We ran r²SCAN on RbHg2ScTe4 (space group I222) and found that its electron effective mass is 0.59 electron masses. We ran HSE06 on Mg2AsP7 (space group P1) (-3% uniaxial strain along [001], other dimensions held) and found that its mean distance to the nearest neighbour is 2.258 Å, its shortest distance from Mg to its first shell of neighbours is 2.565 Å and its longest distance from Mg to its first shell of neighbours is 2.904 Å.